Calculated properties

Q: What does DFT-PBE give for a sheet of CaPb3I8 (+0.75% biaxial strain in its plane)?
A: The strain energy is 0.420 meV per atom and the avg. in-plane σ2D (tension > 0) is 0.140 N/m.

Task: estimate the DFT-PBEsol result for BaHf2O5 (C2/m) (+2.25% strain along [010], no Poisson relaxation).
Answer: strain energy 6.574 meV per atom and axial stress under uniaxial loading (tensile positive) 6.537 GPa

Q: What does rigid-ion Morse (force field) give for high-temperature clinoenstatite (MgSiO3) (C2/c) (under biaxial strain of +1.5% in the (001) plane, other dimensions fixed)?
A: The strain energy is 2.833 meV per atom and the mean in-plane stress (negative in compression) is 2.595 GPa.

Task: estimate the DFT-PBEsol result for Fe5Co4Ni (R-3m) (under biaxial strain of +0.75% in the (0001) plane) (remark: doubtful).
Answer: strain energy 1.628 meV per atom